r2SCAN meta-GGA run on ZrTiVMn3 (P4mm), (001) surface finished: surface energy γ = 1.62 J/m^2
r2SCAN+rVV10 run on (112̄2) Sc₂CrCo₃ surface (P6₃/mmc) finished: surface energy γ = 2.18 J/m^2